Simulation summary

## MgGa2Se2Te2 [P1]
PBE0 results
theoretical largest gap near E_F: 3.085 eV
theoretical energy separation between the highest filled and lowest empty states: 3.085 eV

## K2CdSn [Cmcm], As incorporated on the Sn sublattice, 1 in 8
HSE results
total spin moment m_s of the cell: 1 μB
largest single-site spin moment (m_max): 0.027 μB

## TiPd, (100)-oriented film, about 11 Å thick, with Au for the outermost Pd
DFT-LDA results
vacuum work function: 4.88 eV

## L12 MnPd3(111) surface [Pm-3m], 4.4 Å film
HISS results
remark: doubtful
vacuum work function: 4.79 eV

## DyAu2Al2 [P4/nmm]
PBEsol+U results
total magnetic moment per atom: 0.90 Bohr magnetons per atom

## RbPO2H2 [Pnma]
B1WC results
theoretical largest gap near E_F: 6.580 eV
theoretical energy separation between the highest filled and lowest empty states: 6.580 eV

## Zr4N3(100) surface [I4/mmm], 6.8 Å film
HSE results
vacuum work function: 2.46 eV

## InAuNiSn [C2/m], (010) surface, 10.3 Å film
MACE-MPA-0 (machine-learned potential) results
specific surface energy: 0.78 J/m²

## Sc2Se [P63/mmc], Ta incorporated on the Sc sublattice, 1 in 16
HSE results
remark: doubtful: the cells may differ in a second way, such as a distortion that only some of them made, so their differences needn't come from the stated change
electronic DOS in a window of about ±0.4 eV centered on the Fermi energy: 0.809 states/eV per atom

## Ni2AsPO8 [Imm2]
TPSS results
remark: doubtful: it includes the strain energy of another functional's geometry
ΔH_mix relative to NiAsO4 (I41md) and NiPO4 (I41md): 4.477 meV atom⁻¹

## BaAuGe2 [Cmcm]
r²SCAN results
mean atomic volume: 24.7 Å^3/atom

## YbCuSb2 [P4/nmm]
r2SCAN-L results
remark: doubtful: it includes the strain energy of another functional's geometry
E_f: -0.55 eV per atom

## Sc3CoZn2 [P4/mmm], neutral Sc-on-Co antisite defect, 24-atom cell, from the pure elements
r²SCAN results
defect formation energy: 2.13 eV

## RbCu2I3(001) surface [Pnma], 16.6 Å film
HSE results
theoretical band gap E_g: 3.59 eV

## Ba2CaSeO6 [Fm-3m], (110) surface, 8.7 Å film
HSE results
electron affinity χ: 2.75 eV

## LaMo6Se8 [R-3], Br substituting for Se (4-fold site), 1 in 16
BEEF-vdW results
substitution energy E_sub: 0.19 eV